CdHgV2O7 in Ima2 / PBE+U / maximum spin magnetic moment on a single atom 0.000 μ_B
CrCl3, free-standing 2D crystal / hybrid DFT (HSE06) / maximum spin magnetic moment on a single atom 2.988 μ_B
Cs2VW5O18 in No. 65 / PBE+U / maximum spin magnetic moment on a single atom 0.960 μ_B
Mg2Ni4Ag6B in No. 227 / DFT-PBE / maximum spin magnetic moment on a single atom 0.000 μ_B